Formula	Symmetry	expt.	Theory	Result
La2(CN2)3	No. 167	-	r2SCAN meta-GGA	electrons per atom (filled shells, N 2p) 3.8; band centre from the valence band top (filled shells, N 2p) -2.61 eV
FeZrTaO6	No. 102	-	r2SCAN+U	gap slope with pressure 18.8 meV/GPa; computed gap slope with log volume -4.01 eV; computed least direct gap slope with log volume -4.23 eV; log moment slope with log volume 0.07; hydrostatic bulk modulus 214 GPa
Tl3BSe2S	No. 11	-	r2SCAN+rVV10	computed least direct gap 1.26 eV; computed band gap with spin-orbit coupling 0.88 eV
W3IrB3	No. 63	-	r2SCAN meta-GGA	volume 11.1 Å³ per atom
TiRhCuIn	No. 216	-	r2SCAN meta-GGA	computed band gap 0.00 eV
BiTiTaO6	No. 163	-	r2SCAN meta-GGA	mean Bader charge (Bi) 2.13 e; mean Bader charge (Ti) 2.34 e; mean Bader charge (Ta) 3.00 e; mean Bader charge (O) -1.24 e
Zr3Cu4Ga4	Immm	-	r2SCAN meta-GGA	volume 15.8 Å³ per atom
SrAg5Ga2	No. 71	-	r2SCAN meta-GGA	plasma frequency 5.39 eV; rms Fermi velocity 7.58 ×10⁵ m/s; resistivity times mean free path 13.8 ×10⁻¹⁶ Ω m²; lowest plasma frequency 4.44 eV; highest plasma frequency 5.86 eV; resistivity times mean free path along best axis 11.7 ×10⁻¹⁶ Ω m²
Au2GaTe3	No. 9	-	r2SCAN+rVV10	elastic constant (C11) 84.6 GPa; elastic constant (C12) 48.2 GPa; elastic constant (C13) 45.7 GPa; elastic constant (C22) 88.5 GPa; elastic constant (C23) 45.4 GPa; elastic constant (C33) 86.1 GPa
Na4SnGe2S6	No. 5	-	r2SCAN meta-GGA	mean electron mass 0.73 electron masses
WMoRh	I4mm	-	r2SCAN meta-GGA	permittivity at 633 nm (ε1) -1.1; permittivity at 633 nm (ε2) 36
AgCuVO4	Pnma	-	r2SCAN+U	computed least direct gap 1.39 eV
KMnVBr6	No. 15	-	r2SCAN+U+rVV10	electron density of states mass 5.3 m_e; effective density of conduction states at 300 K 3.1e+20 per cm³; distance to the next conduction band of its spin 0.00 eV; distance to the conduction bottom of the other spin 1.29 eV; hole mass 7.2 m_e; hole density of states mass 5.5 m_e
CaLaTi2O6	No. 7	-	r2SCAN+U	computed band gap 0.26 eV
SmMn2O5 mullite	-	density = 6.25 g/cm³ (X-ray)	r2SCAN+U	shear modulus 86.7 GPa; Young's modulus 223 GPa; Poisson ratio 0.29; density 6.22 g/cm³; hydrostatic bulk modulus 168 GPa; universal anisotropy index 0.34
Rh7Pt4Ga	No. 2	-	r2SCAN meta-GGA	mean Bader basin volume (Rh) 13.9 Å³; mean Bader basin volume (Pt) 15.7 Å³; mean Bader basin volume (Ga) 10.5 Å³
Ti12SnSb3	No. 47	-	r2SCAN meta-GGA	energy of formation -0.42 eV per atom
Cs2KF3	No. 71	-	r2SCAN meta-GGA	electron mass (along a) 0.44 m_e; electron mass (along b) 0.47 m_e; electron mass (along c) 0.48 m_e
Bi2ZnPdO6	R3	-	r2SCAN meta-GGA	electron mass (in the ab plane) 0.68 m_e; electron mass (along c) 0.73 m_e
Cs2TeI4Cl2	No. 139	-	r2SCAN+rVV10	energy of formation -1.15 eV per atom
Nb6GaSn	No. 38	-	r2SCAN meta-GGA	volume 18.0 Å³ per atom
HgCd4F10	No. 166	-	r2SCAN meta-GGA	distance to the next valence band 0.00 eV
BiHfIrO6	P-31c	-	r2SCAN meta-GGA	volume 13.4 Å³ per atom
AlSeCl7	No. 1	-	r2SCAN+rVV10	elastic constant (C45) 0.0 GPa; elastic constant (C46) -0.3 GPa; elastic constant (C56) 0.0 GPa